Benchmark for La3Ge2S8I (C2/c)

Band gap
- experiment: 3.1 eV (monoclinic)
- calculated, r2SCAN+rVV10: 2.44 eV